Computed values

Mg2Pt9Ir [P4/mmm] | r2SCAN meta-GGA | elastic constant C13 182.5 GPa | elastic constant C33 320.9 GPa | elastic constant C44 108.2 GPa | Poisson's ratio (Hill average) 0.324 | longitudinal speed of sound in a polycrystal 4.393 km/s | transverse speed of sound in a polycrystal 2.240 km/s